[PET-OMAD-S (machine-learned potential)] Sc2Pd2Ag [P4/mbm] (remark: without LO-TO splitting): top zone-centre optical mode = 267 cm⁻¹
[HSE06] TiSe2O6 [P21/c]: calculated band gap Eg = 4.01 eV
[PBEsol] Ti2TaNb8(110) surface [C2/m], 8.6 Å thick layer: average DOS within approximately ±0.2 eV of the Fermi level = 1.440 states/eV per atom
[PBEsol] Ba2MgS2I2 [I4/mmm]: C13 = 17.82 GPa, C33 = 54.00 GPa, C44 = 13.18 GPa, Poisson's ratio (Hill) = 0.269, polycrystalline longitudinal sound velocity = 3.599 km s⁻¹, vt (polycrystal) = 2.025 km s⁻¹
[HSE06] ZrNi2Si(10-10) surface [P63/mmc], 6.8 Å thick layer: calculated band gap Eg = 0.00 eV
[PBEsol] NbIr4Al5(101) surface [P4/mmm], 8.7 Å thick layer: surface energy γ = 2.81 J m-2
[rigid-ion Morse (force field)] Ba3SiGe2O9 [R-3m]: θD from elastic constants = 477.8 K
[r2SCAN] NiCuIn4(101) surface [P4/mmm], 14.3 Å thick layer: calculated band gap Eg = 0.00 eV